{"formula": "Ga3Sc (L12) at Sc richness 0.8", "xc": "PBE (five facets)", "contribution of {100} facets to the total surface area [%]": 14.0, "percentage of dominant facets [%]": 86.0, "mean electron work function [eV]": 4.07, "mean surface stress τ [N/m]": 2.17}
{"formula": "PtAl₂ (C₁) structure at a richness in aluminum of 0.75", "xc": "PBE surface energies in the Wulff construction", "contribution of {100} facets to the total surface area [%]": 3.01, "percentage of dominant facets [%]": 60.5}